- BaCeI₂Br₂ (No. 15): r2SCAN+U largest magnetic moment from the spin density integrated over an atomic sphere 1.36 Bohr magnetons
- Sc₆PtP₂Se₃ (No. 12): r2SCAN E_form -1.70 eV atom⁻¹
- Zr₁₂AgAl₃ (No. 123): r2SCAN incompressibility 102 GPa
- ordered Mg₀.₈Cd₀.₂S (No. 156): r2SCAN shifted to the HSE06 gap photon energy hν at the 1 per micron onset of direct absorption 3.26 eV, calculated onset–gap separation (E_onset − E_gap) 0.04 eV, photon energy hν at the 10 per micron onset of direct absorption 5.08 eV, α_dir(589 nm) 0.00 per μm, theoretical maximum power conversion efficiency of a 0.5 μm thick solar cell from direct absorption 2.2 %
- Cs2Rb3UO6 (C2/m): r2SCAN saturation magnetic polarisation Js 0.043 T
- Ta₂MnFe₅B₂ (No. 127): r2SCAN bare plasma frequency ωpl 2.73 eV, Fermi velocity vF (rms) 2.32 ×10⁵ m/s, resistivity–mean free path product (ρλ) 18.1 ×10⁻¹⁶ Ω m², lowest plasma frequency ωp 1.96 eV, Drude plasma energy (maximum over directions) 3.83 eV, ρλ product along the best axis 11.7 ×10⁻¹⁶ Ω m²
- Ba₂DyNpO₆ (No. 12): r2SCAN E_form -3.47 eV atom⁻¹
- CsNp2S5 (Immm): r2SCAN+rVV10 magnetic moment per atom 0.62 μB/atom
- KRhNp₂S₄ (No. 63): r2SCAN DOS(EF) 0.29 per eV per atom
- ScPS₄ (No. 2): r2SCAN+rVV10 conduction-band effective mass 1.20 m_0
- double perovskite Sr₂FeIrO₆ (No. 14), 193Ir Mössbauer spectrum: r2SCAN isomeric shift of iridium referred to Ir metal -0.06 mm/s
- Ba₂CeCu₂Te₅ (No. 12): r2SCAN+rVV10 (remark: metallic, and in good metals electrons carry most of the heat) bulk modulus divided by modulus of rigidity 2.03, longitudinal speed of sound 3.24 km/s, transverse wave speed cT 1.76 km/s, mean sound velocity vm 1.97 km/s, θD 186 K, theoretical minimum κL 0.38 W/mK